Simulation summary

r²SCAN+rVV10 run on triclinic C18H24CuN2O12 (space group No. 2) finished: 44 component of the elastic stiffness tensor in Voigt notation = 7.9 GPa, 55 component of the elastic stiffness tensor in Voigt notation = 9.4 GPa, 66 component of the elastic stiffness tensor in Voigt notation = 20.1 GPa, 14 component of the elastic stiffness tensor in Voigt notation = -3.7 GPa, 15 component of the elastic stiffness tensor in Voigt notation = -6.1 GPa, 16 component of the elastic stiffness tensor in Voigt notation = 20.7 GPa
r²SCAN+rVV10 run on rhombohedral LaMg3Sb3 (space group No. 148) finished: 11 component of the elastic stiffness tensor in Voigt notation = 79.7 GPa, 12 component of the elastic stiffness tensor in Voigt notation = 29.2 GPa, 13 component of the elastic stiffness tensor in Voigt notation = 25.5 GPa, 33 component of the elastic stiffness tensor in Voigt notation = 69.4 GPa, 44 component of the elastic stiffness tensor in Voigt notation = 31.2 GPa, 14 component of the elastic stiffness tensor in Voigt notation = 1.3 GPa